Crystal, Symmetry, Case, Theory, Remark, Result
amorphous indium-gallium oxide (1:5 In:Ga), -, "Ga atom (bonded to 4 O; 3.91 Å from the defect) at an O vacancy (charge 0; the missing O was bonded to 3 Ga; nearest metals Ga at 1.9 Å, Ga at 2.2 Å, Ga at 2.4 Å, Ga at 2.6 Å and Ga at 3.9 Å)", LAK on r2SCAN geometries, such values missed their lab check; a learned potential made the glass, ⁷¹Ga quadrupole coupling constant (C_Q) 23.0 MHz
zinc-blende boron monophosphide, -, Li on the B site (Li_{B}), DD-RSH-CAM, "unreliable, as a larger cell changes the relaxation energy greatly", structural relaxation energy after a defect of charge -2 captures a hole 0.15 eV; mean phonon energy of the q → q + 1 hole-capture transition with q = -2 82 meV
GeS2 (amorphous), -, "reaction Ge-S + HCl → Ge-Cl + H-S of one molecule with one Ge-S bond, representative scissile bond of 2.21 Å, attacked Ge center 4-fold coordinated by S, departing S 2-fold by Ge with a bond angle of 98°", r2SCAN on r2SCAN+rVV10 geometries, "barely checked against measurements; a learned potential made the glass; probably about 0.2 eV too low, to judge by coupled cluster on molecules; leaves out any barrier to the bond's final parting", energy of the activated complex relative to the free gas and the bare glass 1.39 eV; ΔE‡ relative to the molecule's lowest minimum beside the bond 0.90 eV
"HCO* on Ru(0001) bearing 1.3 pre-adsorbed 1,3-cyclohexadiene (chd) molecules per nm²", -, "1.59 nm² cell, chd: 1,3-cyclohexadiene", RPBE//rev-vdW-DF2, the same calculation in rev-vdW-DF2 missed its lab check on clean surfaces; an adsorbed state may be short-lived; the search may have missed a lower arrangement of the layer, formation energy w.r.t. CH4(g) + H2O(g) + H2(g) 1.88 eV
the gas-phase silylation Ir(hfac)(CO)2 + Si2H6 → Ir(SiH3)(CO)2 + SiH3OC(CF3)(CHC(CF3)(O)), -, hfac: hexafluoroacetylacetonate, ωB97X-D3(BJ), -, entropy of the singlet transition state for step 1 of 2 relative to the separated reactants at 298 K and 1 bar -169.9 J/(mol K); ΔE_ZPE (separated reactants → transition state of singlet step 1 of 2) 4.2 kJ/mol
hexagonal lanthanum sesquioxide, -, "Hf on the La site neighboring H at an interstitial site (Hf_{La}–H_{i}), charge -1, spin 1/2, about Cs symmetry, nucleus: O with 4 La at 2.32 to 2.41 Å, 2.41 Å from the atom with the most spin, mean of 2 alike", hybrid DFT (HSE06), "a lower, rearranged state exists; the cell is far too small for this state", ¹⁷O A_iso -2.72 MHz; ¹⁷O dipolar hyperfine coupling T (A∥ = a_iso + 2T) -4.27 MHz; ¹⁷O NQCC 0.98 MHz; ηQ 0.72; Voronoi atomic spin population ρ 0.080 electrons; p-orbital spin population in the atom's PAW sphere 0.017 electrons
cubic yttrium sesquioxide, -, "N on the O site neighboring Si on the Y site (N_{O}–Si_{Y}), charge +3, C1 symmetry, local vibrational mode: the highest of 5, mainly a stretch of O-N", DFT (r2SCAN), "its lab check passed, but had no case like this", harmonic vibrational wavenumber 986 cm^-1; harmonic frequency ω with nitrogen-15 substituted for the defect's nitrogen-14 atom 969 cm^-1; harmonic vibrational frequency with ¹⁸O substituted for ¹⁶O at an O site 1.40 Å from the defect N atom 961 cm^-1
clean (2 × 1) Si(001) surface, -, "band of the wag of SnH2 bonded to Ge (one mode per cell) at the reacting site after the step SnH4(g) → SnH3* + H* (at neighbouring atoms of two dimers in one row (bare Si and bare Ge)), cell area 2.4 nm²", DFT (PBEsol), not checked against measurements; the product may have lower forms, "infrared intensity I⊥ (per cell, field perpendicular to the surface plane) 14 km/mol"
OH-terminated α-Al2O3(0001) with 15.3 bridging OH nm⁻², -, "band of the C-C stretch of CH bonded to two C and Ru (mixed with the bend of CH bonded to two C and Ru; scissor of CH2 bonded to two C; one mode per cell) at the reacting site after the step Ru(chd)(CO)3 → Ru(chd)(CO)2* + CO (chd = 1,3-cyclohexadiene), cell area 1.4 nm²", DFT (PBEsol), such values missed their lab check in r2SCAN+rVV10; the product may have lower forms, ω_harm 1420 cm^-1
α-cristobalite SiO2(101) with 4.9 single silanols per nm², -, "Ta atom (bonded to 5 Br, and to O of the surface) of intact adsorbed TaBr5, coverage 0.61 per nm²", r2SCAN on r2SCAN+rVV10 geometries, -, "ground-state Bader charge of Ta 2.30 e; Ta Bader charge (core-hole state, incl. hole charge) 1.92 e; core-hole-induced increase in the adsorbate's Bader electron count (overestimates CT) 0.13"
reaction SiCl4* → SiCl3* + Cl* on Si-terminated PtSi(011) (axes b < a < c) precovered with 3.8 CH3 per nm², -, surface cell area 1.58 nm², r2SCAN+rVV10//rev-vdW-DF2, the same calculation in rev-vdW-DF2 missed its lab check on clean surfaces' barriers; the saddle is mainly another motion than the bond's breaking; it binds differently on the clean surface, "ΔΔE_TS (covered − clean, each vs. gas phase) -0.14 eV"
O_i point defect near the interface of a-HfO2 on a-In2O3, -, "interface 1, depth 2.5 Å into a-HfO2, CN(Hf) = 2 and CN(O) = 1 for charge +2, CN(Hf) = 3 for charge -2", hybrid DFT (HSE06), one site in one model; the defect moves or rebonds away from this site; this method missed its lab check, "disproportionation energy U_eff for 2 D^q → D^(q+1) + D^(q−1), q = 0 1.16 eV"
reaction MoH2Cp2* → MoH2(Cp)* + (Cp)* on Mo(110), -, -, optB88-vdW//rev-vdW-DF2, "the same calculation in rev-vdW-DF2 missed its lab check; an adsorbate's ring lies on the surface, and has nearly left its metal; it probably has a faster way to split", barrier height from the adsorbed reactant to the transition state 0.27 eV
B-Nb2O5, C2/c, "Re on Nb's site, with the pure elements as reservoirs", r2SCAN with HSE06 band edges, not checked against measurements, E_form (EF at midgap) 3.27 eV; favored charge state for the Fermi level at the gap center 2 e
amorphous InGaZnO_x (In/Ga/Zn molar ratio 2/1/3), -, "O atom (bonded to 1 In and 2 Zn at 1.86 to 2.04 Å), non-defective cell, melt-quench realization 3", HSE06 on r2SCAN geometries, such values missed their lab check; a learned potential made the glass, ¹⁷O C_Q 4.79 MHz
amorphous gallium-zinc oxide (1:2 Ga:Zn), -, "Zn atom (bonded to 4 O; 3.56 Å from the defect) at an O vacancy (charge +2; the missing O was bonded to 1 Ga and 3 Zn; nearest metals Ga at 1.8 Å, Zn at 2.2 Å, Zn at 2.3 Å, Zn at 2.3 Å and Zn at 3.1 Å)", DFT (r2SCAN), such values missed their lab check; a learned potential made the glass, nuclear quadrupole coupling constant C_Q of ⁶⁷Zn 38.7 MHz; asymmetry parameter η of the electric field gradient tensor 0.30
C, Fd-3m, "S on C's site next to S on C's site, charge -1, spin 1/2, about Cs symmetry, nucleus: C with 4 C at 1.48 to 1.56 Å, 2.43 Å from the atom with the most spin, mean of 2 alike", r2SCAN on HSE06 geometries, -, Voronoi atomic spin population ρ 0.014 electrons
cubic ScAl, Pm-3m, "vacancy-mediated migration of Be, on the Sc sublattice, in a pair with one Sc vacancy", optB86b-vdW on r2SCAN geometries, not checked against measurements; may not be converged with the cell's size, impurity–vacancy binding energy (positive if attractive) 0.20 eV
wet-chemical Si-Ge bond oxidation in SiGe (SiH(GeH3)(OH)-GeH3 cluster) by aqueous H2O2 containing HF, -, "3 additional explicit water molecules, 1 M preassociated etchant, stepwise oxidation", ωB97M-V/SMD//B3LYP-D4, this method missed its lab check, "ΔEel(separated reactants → reactant complex) -36.2 kJ/mol; E_elec rel. to isolated reactants (TS1, Si-O formation, 5 × H transfer) 17.9 kJ/mol; ΔE_elec of the intermediate (adduct) vs. separated reactants -9.3 kJ/mol; electronic energy of the second transition state relative to the separated reactants (Ge-O forms, Si-Ge breaks, O-O breaks and 3 H transfers) 37.7 kJ/mol; electronic energy of the post-reactive complex measured from the reactants at infinite separation -502.9 kJ/mol"
cubic NiAl (nickel monoaluminide), Pm-3m, fully relaxed (110)[1-10] shear deformation, DFT (r2SCAN), past the first instability in r2SCAN, Ni–Ni distance for the most elongated Ni–Ni neighbor pair under 49% shear strain 3.828 Å; Ni–Ni distance for the most elongated Ni–Ni neighbor pair under 52.5% shear strain 3.898 Å; Ni–Ni distance for the most elongated Ni–Ni neighbor pair under 56% shear strain 3.969 Å; Ni–Ni distance for the most elongated Ni–Ni neighbor pair under 57.8% shear strain 4.005 Å; Ni–Ni distance for the most elongated Ni–Ni neighbor pair under 59.5% shear strain 4.042 Å
"otherwise H-covered Si(001)-2×1, with its top layer of Ge", -, "reaction B(C2H5)2* → BH(C2H5)* + C2H4(g) (β-hydride elimination; the group's β H atom goes to the B atom that bore the alkyl) at the two atoms of one dimer (Ge-B(C2H5)2 and Ge-H), 2.36 nm² supercell", HSE06-D3(BJ)//r2SCAN+rVV10 with a ωB97M-V cluster correction, not checked against measurements, reaction energy ΔE with the products at infinite separation 1.66 eV
bare Cu2O(111) surface, -, "C atom (bonded to H and 2 C) of intact adsorbed acetylacetone (enol), at a coverage of 0.81/nm²", r2SCAN+rVV10, "another termination may be more stable; the surface is metastable, as it has a lower form; includes a rearrangement of the slab", bonded C–H distance 1.08 Å; length of the shortest carbon–carbon bond 1.38 Å; longest C–C bond length 1.41 Å; height above the topmost non-hydrogen atom of the adsorbate-free surface 3.4 Å
N_O near the a-HfO2/a-InGaZn4O7 interface, -, "mixed Hf/Zn coordination (2 Hf, 1 Zn), 0.2 Å inside a-InGaZn4O7 from interface 2", hybrid DFT (HSE06), one site in one model; the glass itself may hold the carrier; includes a wider rearrangement of the stack; not converged with the cell's size; this method missed its lab check; includes rebonding, ΔQ between the relaxed geometries of charge states +3 and +1 20.3 amu^½ Å
reaction Ir(C2H4)2(acac)* → Ir(CH3C(O)CC(CH3)O)(C2H4)2* + H* on Ir(211) precovered with 1.6 acac per nm², -, "1.82 nm² cell, acac: acetylacetonate", r2SCAN+rVV10//rev-vdW-DF2, "the same calculation in rev-vdW-DF2 missed its lab check on clean surfaces' barriers; the layer has a lower arrangement that the search missed; the layer rearranges into a higher form than its reference, and a lower one may exist; the search may have missed a lower arrangement of the layer", "barrier height from the adsorbed reactant to the transition state 0.75 eV; ETS relative to the gas-phase reactant -1.99 eV; ΔΔE_TS (covered − clean, each vs. gas phase) 1.00 eV"